Ni-diopside (NiCaSi2O6) by r2SCAN+U → r.m.s. amplitude of vibration of silicon parallel to the a axis at 298 K 0.059 Å, b-axis RMS displacement of Si at 298 K 0.064 Å, u_rms,∥c(Si, 298 K) 0.060 Å, r.m.s. amplitude of vibration of oxygen parallel to the a axis at 298 K 0.078 Å, b-axis RMS displacement of O at 298 K 0.081 Å, u_rms,∥c(O, 298 K) 0.076 Å
CoZnGeO4 (space group P4_122, no. 91) by r2SCAN+U → u_rms,∥c(Zn, 298 K) 0.074 Å, root-mean-square displacement of zinc perpendicular to the c axis at 298 K 0.070 Å, u_rms,∥c(Co, 298 K) 0.070 Å, root-mean-square displacement of cobalt perpendicular to the c axis at 298 K 0.066 Å, u_rms,∥c(Ge, 298 K) 0.058 Å, root-mean-square displacement of germanium perpendicular to the c axis at 298 K 0.057 Å